First-principles data

Task: estimate the HISS result for an interstitial O defect in the near-interface region of an amorphous Al2O3/bixbyite In2O3(001) stack (2.7 Å into the amorphous Al2O3 from interface 2, bonded to 1 Al + 1 In + 1 O at charge +2, bonded to 3 Al at charge -2) (remark: one site in one model; a metastable level in HSE06; not converged with the cell's size; its depth differs with its charge; the same calculation in HSE06 missed its lab check).
Answer: transition level above valence band of bixbyite In2O3 (+2/+1) 1.96 eV